DFT results

Within r2SCAN+D3(BJ)+SOC, LaZrCu$_2$Ga$_2$ intermetallic (P$\bar{6}$m2, No. 187) is found to have a heat of formation of -0.51 eV atom⁻¹.

rhodium monoarsenide (RhAs) (P6$_3$/mmc, No. 194) (lattice parameters set to RhSb values) was studied in HISS, where its lowest zone-center optical phonon frequency (negative if imaginary) equals -66.29 cm⁻¹.

AuNiO2 (R-3m) was studied in LDA+U, where its volume equals 10.7 Å³ per atom.

SnPb$_5$SiC (I$\bar{4}$, No. 82) was studied in HSE06, where its mean density of states in a window of roughly ±0.4 eV centred on E$_F$ equals 0.180 states/eV per atom.

Within LAK, K4CdAs2 (R-3m) (at 6 GPa) is found to have an average electron effective mass of 0.29 m0.

Within HSE12s, Ca$_4$CuAu$_3$Ga$_2$ intermetallic (Cm, No. 8) is found to have a calculated energy gap of 0.00 eV.

CrC (Cmcm) was studied in HSE06, where its heat of formation equals 0.85 eV atom⁻¹.

Mg$_2$GaSn intermetallic (I4/mmm, No. 139) was studied in LDA, where its volume equals 20.4 Å³ per atom.

Within LDA, CsRbK2OI2 (I4mm) is found to have a volume of 35.2 Å³ per atom.

Within r²SCAN, Mg2Sc2Zr (I4/mmm) is found to have a room-temperature resistivity of 36.8 μΩ-cm.

Within HSE06, LaAuGa6 (P4/mmm) (at 5 GPa) is found to have a lowest zone-center optical phonon frequency (negative if imaginary) of 45.79 cm⁻¹.

Within HSE06, ruthenium aluminum germanide (Ru$_2$Al$_2$Ge) (P$\bar{3}$m1, No. 164) (lattice parameters set to Co$_2$Al$_2$Ge values) (remark: without LO-TO splitting) is found to have a highest-frequency Γ mode without LO–TO splitting of 469 cm⁻¹.

sodium lutetium selenide (NaLuSe$_2$) (R$\bar{3}$m, No. 166) was studied in HSE06 (remark: without LO-TO splitting), where its highest-frequency Γ mode without LO–TO splitting equals 189 cm⁻¹.

Within PET-OMat-S (machine-learned potential), AlB5P5As (Pm) is found to have a heat of formation of -0.20 eV atom⁻¹.

Within HSE06, Sr$_2$Mg$_2$HfScAu$_4$ (C222, No. 21) is found to have a mean density of states in a window of roughly ±0.2 eV centred on E$_F$ of 0.730 states/eV per atom, an isotropic shear modulus μ (Hill approximation) of 17.77 GPa, a VRH-averaged elastic modulus E of 48.55 GPa, a polycrystalline Poisson's ratio ν (Hill average) of 0.366, a v$_L$ (polycrystal) of 3.179 km/s and a S-wave velocity of the polycrystalline material of 1.461 km/s.

Mo3AlCN (P-3m1) was studied in HSE06 (remark: doubtful: it includes the strain energy of another functional's geometry), where its heat of formation equals -0.04 eV atom⁻¹.